DFT results

Within rev-vdW-DF2, the band of the Hf-O stretch of OH bonded to two Hf (mixed with the skeletal bend at Hf bonded to three Cl and two O; one mode per cell) at the reacting site after the step Hf-O-H* + HfCl4 → Hf-O-HfCl3* + HCl (earlier: HfCl4 binds at O-H and loses Cl as HCl, then H2O replaces the grafted group's Cl with OH, releasing HCl (three times)) on SiO2(101) (α-cristobalite, 4.9 single silanols/nm²) (1.6 nm² surface cell) (remark: the product may have lower forms) is found to have a ⟨d⟩ of the stretching bonds of 2.098 Å.